DFT results

GGA-PBEsol gives the band of the antisymmetric Si-O stretch of O bonded to two Si (one mode per cell) at the reacting site after the step O-H* + Si(nPr)(OMe)3 → O-Si(OMe)3* + C3H8 on low-cristobalite SiO2(101) (single-silanol coverage: 4.9 nm⁻²) (1.6 nm² supercell) (remark: not checked against measurements; the product may have lower forms; rough, from few k-points) an infrared intensity (per cell, summed over both in-plane directions) of 31 km/mol.
GGA-PBEsol predicts that the band of the bend of SiH bonded to three Si (4 modes per cell) beside the reacting site before the step SiH2Cl2(g) → SiHCl2* + H* (at two neighbouring top atoms (bare Si and bare Si)) on (111)-oriented silicon with hydrogen surface termination outside the reaction site (1.2 nm² supercell) (remark: not checked against measurements) has an infrared intensity (per cell, field normal to the surface) of 0.0 km/mol.
r²SCAN+rVV10 gives the band of the Si-Cl stretch of Cl bonded to Si (one mode per cell) at the reacting site after the step N-H* + SiMe3Cl → N-SiMe2Cl* + CH4 on β-Si3N4(0001) functionalized with NH2 at 6.0/nm² and NH at 6.0/nm² (1.5 nm² supercell) (remark: not checked against measurements; the product may have lower forms; less sure, as it couples to atoms that were held) an infrared intensity (per cell, field normal to the surface) of 6.8 km/mol.